cubic BaNaSi2O6 (Fm-3m, #225) | a learned potential, quasi-harmonic to first order, on a structure that the potential relaxed and DFT didn't | αL (directional avg., 300 K, ML potential): 13.0 ppm/K | mean αL (ML potential, 300–1000 K): 15.2 ppm/K | thermodynamic Grüneisen parameter at 300 K computed with a machine-learned interatomic potential: 2.47 | αV KT (300 K, ML potential): 8.09 MPa/K | a-axis CTE at 300 K (MLIP): 13.0 ppm/K | linear thermal expansivity parallel to b at T = 300 K (machine-learned force field): 13.0 ppm/K
cubic BiTl2NaF6 (Fm-3m, #225) | HSE06 | magnetic moment: 0.0 Bohr magnetons per atom